1. Cu₃Hg₂In₃Te₈ in P-4: r2SCAN+rVV10 net magnetization 0.0 μB/atom
2. NbPd₂ in Immm: DFT (r2SCAN) E_f -0.4 eV per atom